Be₃HgTeS₃ (R3m); MACE-MPA-0 (machine-learned potential); bulk modulus: 63 GPa